GdYF6 (P-1) (ion: F, by: vacancy) was studied in the learned potential PET-OMat (on structures that it relaxed and DFT didn't), where its MLIP energy barrier for fluorine migration via the vacancy mechanism equals 0.37 eV and its F vacancy migration barrier for 3D diffusion (machine-learning potential) equals 0.56 eV.